r2SCAN meta-GGA predicts that Ge incorporated on the C sublattice (Ge_C) in aluminum monoxycarbide (P-4m2, #115) (1 in 8) has a lattice parameter a of 3.357 Å, a c-axis lattice parameter of 4.119 Å, an average nearest-neighbor distance at the 4-coordinate dopant site of 2.267 Å and a relative change in mean atomic volume of 4.625 %.
HISS gives the (100) KH2NiPO5 surface (Pmn2_1, #31) (8.3 Å film) an electron affinity (EA) of 2.01 eV.
HLE17 gives an isolated sheet of InSbSSe2 (P3m1, #156) (1 layer) an electron band mass of 0.21 m₀.
SevenNet-l3i5 (machine-learned potential) gives the (110) TaSi2C3 surface (Cmc2_1, #36) (9.8 Å film) a surface energy of 2.15 J/m².
HSE06 hybrid DFT gives Ge incorporated on the Al sublattice (Ge_Al) in sodium hexafluoroaluminate (P2_1/c, #14) (1 in 4) (remark: doubtful: two programs disagree under PBEsol) a substitution energy E_sub of 7.09 eV.
r2SCAN meta-GGA gives a neutral vacant O site (Va_O) (next to 3 Al and 1 Li) in LiAl5O8 (P4_332, #212) (56-atom cell, from the pure elements) a ΔE_f of 7.24 eV.
DFT (PBEsol) gives P incorporated on the O sublattice (P_O) in cesium peroxide (Cmce, #64) (1 in 16) a net spin magnetic moment per cell of 1 μ_B and a highest spin moment of any atom of 0.155 μ_B.
MACE-MPA-0 (machine-learned potential) gives a neutral Cu vacancy (site 2 of 3) in Cu3Si (C2/m) (32-atom cell, Cu-rich) a ΔE_f of 0.56 eV.
HSE06 hybrid DFT gives t-selenium a calculated largest spacing between adjacent energy levels near the Fermi level of 1.270 eV and a calculated electronic gap between occupied and empty levels of 1.270 eV. In the lab, Se (P3121) shows a band gap of 1.74 eV.
HSEsol predicts that Zr incorporated on the Ca sublattice (Zr_Ca) (12-fold site) in Ca3Cu (P4/mmm, #123) (1 in 24) has a near-Fermi-level density of states (DOS, window half-width ≈ 0.4 eV) of 0.814 states/eV per atom.
DFT-LDA predicts that Na incorporated on the Mo sublattice (Na_Mo) (site 1 of 2) in molybdenum mononitride (P6_3/mmc, #194) (6.25% Na) has a near-Fermi-level density of states (DOS, window half-width ≈ 0.4 eV) of 0.380 states/eV per atom.
HSE06 hybrid DFT gives Pb incorporated on the Ga sublattice (Pb_Ga) (next to 4 As) in InGa4P2As3 (I-4m2, #119) (1 in 20) a calculated largest spacing between adjacent energy levels near the Fermi level of 1.089 eV and a calculated electronic gap between occupied and empty levels of 0.000 eV.
HSE03 gives Ti4Cu2O (Fd-3m, #227) a highest spin moment of any atom of 0.444 μ_B.
r2SCAN meta-GGA predicts that the (010) potassium ditungstate surface (P2_1/c, #14) (20.6 Å film) has an electron affinity (EA) of 3.19 eV.
PBEsol+U gives Gd incorporated on the Ti sublattice (Gd_Ti) in titanium disulfide (I4_1/amd, #141) (1 in 8) a calculated electronic gap between occupied and empty levels of 0.000 eV.
SOGGA gives a neutral H vacancy in CaMnAsH (P4/nmm) (32-atom cell) a near-Fermi-level density of states (DOS, window half-width ≈ 0.4 eV) of 0.670 states/eV per atom, a degree of spin polarisation around E_F of -8.20 %, a net spin magnetic moment per cell of 27.3 μ_B and a highest spin moment of any atom of 3.366 μ_B.
r2SCAN meta-GGA gives HgZnSn2Sb4 (I-4, #82) a formation energy of -0.05 eV per atom.
r2SCAN meta-GGA predicts that a neutral Si-on-Pd antisite (Si_Pd) in Ti2PdSi2 (C2/m, #12) (30-atom cell, from the pure elements) has a ΔE_f of 1.29 eV.
TM predicts that the (010) HgGa2Se2 surface (C2/m, #12) (9.3 Å film) (remark: doubtful: it includes the strain energy of another functional's geometry) has a surface energy of 0.55 J/m².
PET-OMat-S (machine-learned potential) predicts that ordered Fe3Al0.75Ga0.25 (Imm2, #44) has a VRH shear modulus G of 48.66 GPa, a Young's modulus (Voigt–Reuss–Hill average) of 128.6 GPa, a highest Γ-point phonon frequency of the simulation cell of 348.3 1/cm, a ΔE_mix vs. P63/mmc Fe3Ga and P63/mmc Fe3Al of 1.234 meV per atom, a Poisson's ratio (Voigt–Reuss–Hill average) of 0.321 and a polycrystalline longitudinal sound velocity of 5.130 km s⁻¹.
DFT (PBEsol) predicts that Pt incorporated on the Co sublattice (Pt_Co) (10-fold site) in Co2Ni2GeSi3 (Pm, #6) (1 in 8) has a lattice parameter a of 5.236 Å, a unit-cell parameter b of 3.201 Å, a c-axis lattice parameter of 5.794 Å, an average nearest-neighbor distance at the 10-coordinate dopant site of 2.549 Å and a relative change in mean atomic volume of 1.875 %.
rev-vdW-DF2 gives Bi incorporated on the Mo sublattice (Bi_Mo) (next to 6 S) in TiMoS3Te (P3m1, #156) (1 in 6) a near-Fermi-level density of states (DOS, window half-width ≈ 0.4 eV) of 0.516 states/eV per atom.
HSE06 hybrid DFT gives P incorporated on the Se sublattice (P_Se) in Ag2AlBSe4 (I-4, #82) (1 in 16) a calculated largest spacing between adjacent energy levels near the Fermi level of 1.970 eV and a calculated electronic gap between occupied and empty levels of 0.000 eV.
PBEsol+DMFT gives FePtNi2 (P4/mmm, #123) a largest persistent d-electron local moment in the paramagnet of 2.701 μ_B and a largest equal-time local magnetic moment of any d shell of 2.882 μ_B.